SevenNet-0 (machine-learned potential) gives Fe7V6 (R-3m) a shear modulus (Hill average) of 52.68 GPa, a Young's modulus (Hill average) of 144.8 GPa, an elastic constant C11 of 300.4 GPa, an elastic constant C12 of 160.2 GPa, an elastic constant C13 of 154.4 GPa and an elastic constant C33 of 214.2 GPa.

PBEsol gives C6N6PtRb2 (P-31m) a shear modulus (Hill average) of 4.96 GPa, a Young's modulus (Hill average) of 13.41 GPa, an elastic constant C11 of 19.84 GPa, an elastic constant C12 of 12.02 GPa, an elastic constant C13 of 13.48 GPa and an elastic constant C33 of 17.31 GPa.

SevenNet-0 (machine-learned potential) gives Al3Cu4GaTe8 (C2) a shear modulus (Hill average) of 17.40 GPa, a Young's modulus (Hill average) of 46.81 GPa, a highest zone-centre vibration of the computed cell of 305.3 cm⁻¹, an energy of mixing from CuGaTe2 and CuAlTe2 in the I-42d structure of -1.836 meV/atom, a Poisson's ratio (Hill average) of 0.345 and a longitudinal speed of sound in a polycrystal of 3.733 km/s.

PET-OMat-S (machine-learned potential) gives AlLaO6W (P312) a shear modulus (Hill average) of 54.62 GPa, a Young's modulus (Hill average) of 144.9 GPa, an elastic constant C11 of 261.5 GPa, an elastic constant C12 of 114.7 GPa, an elastic constant C13 of 88.86 GPa and an elastic constant C33 of 177.0 GPa.

MACE-MPA-0 (machine-learned potential) gives CoNbTa (Fmmm) a shear modulus (Hill average) of 74.64 GPa, a Young's modulus (Hill average) of 202.8 GPa, a Poisson's ratio (Hill average) of 0.359, a longitudinal speed of sound in a polycrystal of 5.366 km/s, a transverse speed of sound in a polycrystal of 2.519 km/s and an elastic Debye temperature of 337.4 K.

r²SCAN predicts that Ga2Ge3O15Sc4 (Cc) has a shear modulus (Hill average) of 66.83 GPa, a Young's modulus (Hill average) of 175.7 GPa, an energy of mixing from Sc2GeO5 and Ga2GeO5 in the C2/c structure of 16.25 meV/atom, a Poisson's ratio (Hill average) of 0.314, a longitudinal speed of sound in a polycrystal of 7.464 km/s and a transverse speed of sound in a polycrystal of 3.883 km/s.

PET-OMAD-S (machine-learned potential) gives Pb2RhSc3Y3 (P-62m) a shear modulus (Hill average) of 29.44 GPa, a Young's modulus (Hill average) of 76.55 GPa, an elastic constant C11 of 100.3 GPa, an elastic constant C12 of 38.39 GPa, an elastic constant C13 of 54.58 GPa and an elastic constant C33 of 78.89 GPa.

PET-MAD-S 1.6 (machine-learned potential) predicts that Ga4LaSc2 (Immm) has a shear modulus (Hill average) of 46.18 GPa, a Young's modulus (Hill average) of 112.6 GPa, a Poisson's ratio (Hill average) of 0.220, a longitudinal speed of sound in a polycrystal of 4.810 km/s, a transverse speed of sound in a polycrystal of 2.884 km/s and an elastic Debye temperature of 340.6 K.

PET-OMAD-S (machine-learned potential) predicts that AlCu2Ti (P6_3/mmc) has a shear modulus (Hill average) of 68.86 GPa, a Young's modulus (Hill average) of 175.7 GPa, an elastic constant C11 of 228.2 GPa, an elastic constant C12 of 100.6 GPa, an elastic constant C13 of 67.92 GPa and an elastic constant C33 of 248.2 GPa.

PET-OMAD-S (machine-learned potential) gives Ag2GeSTe2 (Cmc21) a shear modulus (Hill average) of 13.88 GPa, a Young's modulus (Hill average) of 37.81 GPa, a Poisson's ratio (Hill average) of 0.363, a longitudinal speed of sound in a polycrystal of 3.297 km/s, a transverse speed of sound in a polycrystal of 1.531 km/s and an elastic Debye temperature of 171.3 K.

PET-OMat-S (machine-learned potential) predicts that CoPdPt7 (Fmm2) has a shear modulus (Hill average) of 65.04 GPa, a Young's modulus (Hill average) of 177.5 GPa, a highest zone-centre vibration of the computed cell of 195.4 cm⁻¹, a Poisson's ratio (Hill average) of 0.364, a longitudinal speed of sound in a polycrystal of 4.042 km/s and a transverse speed of sound in a polycrystal of 1.867 km/s.

vdW-DF3-opt2 gives Br2CsH (I4/mcm) a shear modulus (Hill average) of 4.67 GPa, a Young's modulus (Hill average) of 12.48 GPa, an elastic constant C11 of 19.67 GPa, an elastic constant C12 of 12.13 GPa, an elastic constant C13 of 9.47 GPa and an elastic constant C33 of 15.33 GPa.